Calculated properties

Compound  Symmetry  Method  Real part ε1 of the complex permittivity for 633 nm light  Imaginary dielectric function ε2(633 nm)
Hf6Rh5Pd  Immm  r2SCAN meta-GGA  -6.5  9.0
Y4Ru3Pd  P4/mmm  r2SCAN meta-GGA  -3.7  12
La2YRh4Ge3  P-4m2  r2SCAN meta-GGA  10  18
BiAu4Sb  F-43m, #216  r2SCAN meta-GGA  6.2  21
Ti3Er2Si4  P41212, #92  r2SCAN meta-GGA  4.7  17
Rh2GaB2  I4/mmm  r2SCAN meta-GGA  7.2  6.2
Pt5GeSb  P4/mmm, #123  r2SCAN meta-GGA  2.8  34
CrFe  Cmme  r2SCAN meta-GGA  -0.29  33
CaLaMgAl  F-43m  r2SCAN meta-GGA  -1.5  27
RhIr2  Immm  r2SCAN meta-GGA  -28  40
Ba2RhBiN  P4/mmm  r²SCAN+rVV10  2.3  5.1
Ga2ZnMg  Cmcm, #63  r2SCAN meta-GGA  -18  42
RuIr4Ga5  P4/mmm  r2SCAN meta-GGA  1.6  16
SnInSc2  P4/mmm, #123  r2SCAN meta-GGA  3.8  16
Au2Zn8Ga  C2/m  r2SCAN meta-GGA  -29  21
BiLa4Se3  Pmmm, #47  r²SCAN+rVV10  3.5  3.9
YBC  C2/m, #12  r2SCAN meta-GGA  -0.60  8.8
Rh3ScLa2Ge4  P-4m2, #115  r2SCAN meta-GGA  -2.0  13
RhTcNaP2  I-4m2, #119  r2SCAN meta-GGA  8.2  16
InAgSc  P-6m2, #187  r2SCAN meta-GGA  -6.6  16
AgPdZr4  P4/mmm, #123  r2SCAN meta-GGA  -2.8  30
Zn6IrRu  Pmm2, #25  r2SCAN meta-GGA  0.20  23
La2AsO2  I4/mmm, #139  r2SCAN meta-GGA  2.5  0.23
Sn4Zn3AgSr2  P-4m2, #115  r2SCAN meta-GGA  3.6  21